First-principles data

Crystal, Symmetry, Case, Theory, Remark, Result, lab value
C, C2/m, "neutral H_i, 36-atom simulation cell, with respect to the elemental phases", rev-vdW-DF2, -, formation energy 2.89 eV, -
ordered Sc0.5In0.5N(1 0 0) slab, C2/m, film 9.7 angstroms in thickness, PET-MAD-S 1.6+D3(BJ) (machine-learned potential), -, surface energy 2.61 J/m2, -
aluminum gallium antimonide Al5GaSb6, Cm, "(0 1 0) surface plane, film 13.2 angstroms in thickness", r²SCAN, -, computed smallest direct gap 1.468 eV, -
HfZrS4, C2/m, "sheet, 1 layer", LDA, -, electron affinity 5.56 eV, -
HfSiO4, Cmmm, -, LDA, -, lattice constant a 6.294 Å; lattice constant b 6.456 Å; lattice constant c 2.927 Å; density 7.555 g/cm³; mean distance to the nearest neighbour 1.836 Å; shortest distance between two atoms 1.756 Å, "HfSiO4 (tetragonal, I41/amd): density 7 g/cm³ (298 K)"
lanthanum lutetium zirconium oxide LaLu3Zr4O14, R-3m, -, PBEsol, -, volume 13.0 Å³/atom, -
BiSbSeTe2, R3m, "2D sheet, 2 layers thick", r2SCAN+D3(BJ), doubtful, electron affinity 4.38 eV, -
β-Ga2O3, C2/m, -, PBE, doubtful: it includes the strain energy of another functional's geometry, formation energy -1.76 eV/atom, formation enthalpy -1089 kJ/mol (298.15 K)
calcium rubidium fluoride CaRbF3, Pm-3m, -, PBE+D3, -, bulk modulus 53 GPa, "bulk modulus 50.33 GPa (perovskite, 298 K, adiabatic, ultrasonic pulse)"
bismuth indium oxide BiInO3, R32, "neutral V_In, cell size N_atoms = 30", HSE03, doubtful, net spin moment of the cell 0.500 μB; largest spin moment on one atom 0.074 μB, -
hafnium boride HfB2, P-3m1, "La_Hf, substitution level 1/18", PBEsol, -, density of states within about 0.4 eV of the Fermi level 0.074 states/eV per atom, -
Pb3SO6, P21/m, -, rev-vdW-DF2, -, computed band gap 2.83 eV, -
Co, Fm-3m, "(111) surface, 10.0 Å film", PBEsol, -, mean distance to the nearest neighbour 2.412 Å; distance between the film's outermost nuclei 7.920 Å; shortest distance between two atoms 2.403 Å, -
β-Si3N4(0001) slab, -, film 7.3 angstroms in thickness, LDA, -, ionization energy 6.20 eV, -
Al3AsSb2(0 1 0) slab, Imm2, film 12.7 angstroms in thickness, PBE0@PBE, -, computed band gap 1.81 eV, -
3C-GaP, -, "Pb_Ga, substitution level 1/16", r²SCAN, doubtful: it includes the strain energy of another functional's geometry, substitution energy 2.47 eV, -